HISS predicts that Hf8C3N3S2 (P-3m1) has an electronic DOS in a window of about ±0.4 eV centered on the Fermi energy of 0.240 states/eV per atom.
HSE06 gives In(Sn) in rhombohedral Mg4Au2Sn (R-3m) (site fraction 1/4) an electronic DOS in a window of about ±0.4 eV centered on the Fermi energy of 0.299 states/eV per atom.